DFT results

Calculations on BaCaTi₂O₆ (Pm, monoclinic) (under an applied pressure of 8 GPa) with PW91 yield a volume of 11.9 Å³ per atom.
Calculations on HfZrO₄ (P4̄m2, tetragonal) (strained +2.25% in shear between [001] and [110]) with PBEsol yield an energy relative to the unstrained cell of 0.515 meV/atom and a shear stress of 0.677 GPa.
With PBEsol, we obtain for Mg6ZnS7 (R-3m) a volume of 17.1 Å³ per atom.
With LDA, we obtain for CaFe₂PAs (I4mm, tetragonal) (-2% uniaxial deformation along [100]) a volume of 14.3 Å³ per atom.
With PBEsol, we obtain for a 2D form of YCl (both in-plane lattice constants changed by -1.2%) a density of states within about 0.2 eV of the Fermi level of 1.444 states/eV per atom, an energy relative to the unstrained cell of 1.812 meV/atom and a mean in-plane stress, positive in tension of -1.042 N/m.
Calculations on Ru₂Cu₃ (R3̄m, rhombohedral) with LAK yield a calculated band gap of 0.00 eV.
Calculations on InGa4AlSb6 (Cm) (+3% biaxial strain in the (001) plane) with r2SCAN yield an energy relative to the unstrained cell of 15.20 meV/atom and a mean in-plane stress, positive in tension of 2.622 GPa.
Calculations on NbZr₂O₆ (Immm, orthorhombic) (-2.4% (001) biaxial strain) with PBE yield a volume of 10.7 Å³ per atom.